Simulation summary

When Ge₃IrLa₂Ni₄ (P4̄m2) is calculated with r2SCAN meta-GGA, the states at the Fermi level per eV per atom of its element (La 5d) is 0.58, the states at the Fermi level per eV per atom of its element (La 4f) is 0.082, the states at the Fermi level per eV per atom of its element (Ni 3d) is 0.87, the states at the Fermi level per eV per atom of its element (Ir 5d) is 1.42, the states at the Fermi level per eV per atom of its element (Ge 4s) is 0.050 and the states at the Fermi level per eV per atom of its element (Ge 4p) is 0.43. We ran r2SCAN meta-GGA on BaCuPt₂Zn₄ (R3̄m) and found that its states at the Fermi level per eV per atom of its element (Ba 5d) is 1.33, its states at the Fermi level per eV per atom of its element (Pt 5d) is 0.31, its states at the Fermi level per eV per atom of its element (Cu 3d) is 0.071 and its states at the Fermi level per eV per atom of its element (Zn 3d) is 0.010. When IrTaTiV (Pmmm) is calculated with r2SCAN meta-GGA, the states at the Fermi level per eV per atom of its element (Ti 3d) is 0.39, the states at the Fermi level per eV per atom of its element (Ta 5d) is 0.31, the states at the Fermi level per eV per atom of its element (V 3d) is 0.92 and the states at the Fermi level per eV per atom of its element (Ir 5d) is 0.22. We ran r2SCAN meta-GGA on Ca4Rh7Bi6 (Im-3m) and found that its states at the Fermi level per eV per atom of its element (Ca 3d) is 0.16, its states at the Fermi level per eV per atom of its element (Rh 4d) is 0.47, its states at the Fermi level per eV per atom of its element (Bi 6s) is 0.041 and its states at the Fermi level per eV per atom of its element (Bi 6p) is 0.26. When V12Ge3P (Pmmm) is calculated with r2SCAN meta-GGA, the states at the Fermi level per eV per atom of its element (V 3d) is 1.47, the states at the Fermi level per eV per atom of its element (Ge 4s) is 0.014, the states at the Fermi level per eV per atom of its element (Ge 4p) is 0.16 and the states at the Fermi level per eV per atom of its element (P 3p) is 0.094. When Ni₄Si₄V₃ (Immm) is calculated with r2SCAN meta-GGA, the states at the Fermi level per eV per atom of its element (V 3d) is 0.70, the states at the Fermi level per eV per atom of its element (Ni 3d) is 0.35 and the states at the Fermi level per eV per atom of its element (Si 3p) is 0.13. When HfMoPtZr (P4mm) is calculated with r2SCAN meta-GGA, the states at the Fermi level per eV per atom of its element (Hf 5d) is 0.45, the states at the Fermi level per eV per atom of its element (Zr 4d) is 0.46, the states at the Fermi level per eV per atom of its element (Mo 4d) is 1.11 and the states at the Fermi level per eV per atom of its element (Pt 5d) is 0.16. We ran r²SCAN+rVV10 on I₄PuSc (P2/m) and found that its states at the Fermi level per eV per atom of its element (Sc 3d) is 0.70, its states at the Fermi level per eV per atom of its element (Pu 6d) is 0.20, its states at the Fermi level per eV per atom of its element (Pu 5f) is 1.09 and its states at the Fermi level per eV per atom of its element (I 5p) is 0.027. We ran r2SCAN meta-GGA on MgPtSi (Pnma) and found that its states at the Fermi level per eV per atom of its element (Pt 5d) is 0.22 and its states at the Fermi level per eV per atom of its element (Si 3p) is 0.39. When Au₂LaMg₂Zn₂ (R3̄m) is calculated with r2SCAN meta-GGA, the states at the Fermi level per eV per atom of its element (La 5d) is 1.73, the states at the Fermi level per eV per atom of its element (La 4f) is 0.16, the states at the Fermi level per eV per atom of its element (Au 5d) is 0.068 and the states at the Fermi level per eV per atom of its element (Zn 3d) is 0.009. We ran r2SCAN meta-GGA on Ba₃Ga₃Pd (Cmcm) and found that its states at the Fermi level per eV per atom of its element (Ba 5d) is 0.67, its states at the Fermi level per eV per atom of its element (Pd 4d) is 0.18, its states at the Fermi level per eV per atom of its element (Ga 4s) is 0.029 and its states at the Fermi level per eV per atom of its element (Ga 4p) is 0.65. We ran r2SCAN meta-GGA on Ba3Pd2ScO9 (P-3m1) and found that its states at the Fermi level per eV per atom of its element (Ba 5d) is 0.080, its states at the Fermi level per eV per atom of its element (Pd 4d) is 1.09, its states at the Fermi level per eV per atom of its element (Sc 3d) is 0.037 and its states at the Fermi level per eV per atom of its element (O 2p) is 0.60. When P₂PuZn₂ (P3̄m1) is calculated with r2SCAN meta-GGA, the states at the Fermi level per eV per atom of its element (Pu 6d) is 0.18, the states at the Fermi level per eV per atom of its element (Pu 5f) is 0.59, the states at the Fermi level per eV per atom of its element (Zn 3d) is 0.003 and the states at the Fermi level per eV per atom of its element (P 3p) is 0.039. We ran r2SCAN meta-GGA on BaGa₄Pd₆ (P6̄m2) and found that its states at the Fermi level per eV per atom of its element (Ba 5d) is 0.54, its states at the Fermi level per eV per atom of its element (Pd 4d) is 0.25, its states at the Fermi level per eV per atom of its element (Ga 4s) is 0.075 and its states at the Fermi level per eV per atom of its element (Ga 4p) is 0.44. We ran r2SCAN meta-GGA on AlCoTiZn (F4̄3m) and found that its states at the Fermi level per eV per atom of its element (Ti 3d) is 0.11, its states at the Fermi level per eV per atom of its element (Co 3d) is 0.18, its states at the Fermi level per eV per atom of its element (Zn 3d) is 0.004 and its states at the Fermi level per eV per atom of its element (Al 3p) is 0.039. We ran r2SCAN meta-GGA on CrInS₃Zr (Cmcm) and found that its states at the Fermi level per eV per atom of its element (In 5s) is 0.050, its states at the Fermi level per eV per atom of its element (In 5p) is 0.098, its states at the Fermi level per eV per atom of its element (Cr 3d) is 0.30, its states at the Fermi level per eV per atom of its element (Zr 4d) is 0.78 and its states at the Fermi level per eV per atom of its element (S 3p) is 0.052. When GaGeNi (R3̄m) is calculated with r2SCAN meta-GGA, the states at the Fermi level per eV per atom of its element (Ni 3d) is 0.26, the states at the Fermi level per eV per atom of its element (Ga 4s) is 0.058, the states at the Fermi level per eV per atom of its element (Ga 4p) is 0.23, the states at the Fermi level per eV per atom of its element (Ge 4s) is 0.054 and the states at the Fermi level per eV per atom of its element (Ge 4p) is 0.29. We ran r2SCAN meta-GGA on Cu₂Pd₃Zn₄ (C2/m) and found that its states at the Fermi level per eV per atom of its element (Pd 4d) is 0.18, its states at the Fermi level per eV per atom of its element (Cu 3d) is 0.080 and its states at the Fermi level per eV per atom of its element (Zn 3d) is 0.007. We ran r2SCAN meta-GGA on CoGa₅Y (P4/mmm) and found that its states at the Fermi level per eV per atom of its element (Y 4d) is 0.30, its states at the Fermi level per eV per atom of its element (Co 3d) is 0.51, its states at the Fermi level per eV per atom of its element (Ga 4s) is 0.032 and its states at the Fermi level per eV per atom of its element (Ga 4p) is 0.16. When AsHfTi (Pnma) is calculated with r2SCAN meta-GGA, the states at the Fermi level per eV per atom of its element (Hf 5d) is 0.54, the states at the Fermi level per eV per atom of its element (Ti 3d) is 1.16, the states at the Fermi level per eV per atom of its element (As 4s) is 0.009 and the states at the Fermi level per eV per atom of its element (As 4p) is 0.055. When Ti4MoN4 (I4/m) is calculated with r2SCAN meta-GGA, the states at the Fermi level per eV per atom of its element (Ti 3d) is 0.38, the states at the Fermi level per eV per atom of its element (Mo 4d) is 0.69 and the states at the Fermi level per eV per atom of its element (N 2p) is 0.070. We ran r²SCAN+rVV10 on Al₃BaBr₁₂ (R3c) and found that its states at the Fermi level per eV per atom of its element (Ba 5d) is 0.032, its states at the Fermi level per eV per atom of its element (Al 3p) is 0.011 and its states at the Fermi level per eV per atom of its element (Br 4p) is 1.03. When CPZr₂ (P6₃/mmc) is calculated with r2SCAN meta-GGA, the states at the Fermi level per eV per atom of its element (Zr 4d) is 0.66, the states at the Fermi level per eV per atom of its element (C 2p) is 0.11 and the states at the Fermi level per eV per atom of its element (P 3p) is 0.19. We ran r2SCAN meta-GGA on Al₂Pd₃Sc₃ (P6₃/mcm) and found that its states at the Fermi level per eV per atom of its element (Sc 3d) is 0.99, its states at the Fermi level per eV per atom of its element (Pd 4d) is 0.14 and its states at the Fermi level per eV per atom of its element (Al 3p) is 0.45.